Calculated properties

Compound, System, Functional, Molecular adsorption energy (negative if bound) [eV]
bare W(110), "trichloro(propyl)silane adsorbed, 1.13 nm² cell", r²SCAN+rVV10, -1.00